Computed values

We ran one-shot HSE06 on r2SCAN+rVV10 orbitals and geometries on a free-standing (101) slab of polar orthorhombic (Pca21) ZrO2 with 8 cation layers (polar axis c, with 1 H2O taken up on each face per 37 Å² cell) (remark: not checked against measurements; it may have no barrier to the lower form; sensitive to the arrangement of H; only metastable; the k-mesh can miss a band edge) and found that its EA (bulk band edge, negative polar face) is 2.93 eV.
When a freestanding Hf0.5Zr0.5O2 membrane with (010) faces and 6 cation layers, derived from the monoclinic P21/c polymorph (Hf and Zr in alternate planes, with 1 × (3 O replaced by 2 N) on each face per 27 Å² cell) is calculated with one-shot HSE06 on r2SCAN+rVV10 orbitals and geometries (remark: not checked against measurements; the k-mesh can miss a band edge), the electron affinity from the bulk band edge for the surface with the higher vacuum level is 1.52 eV.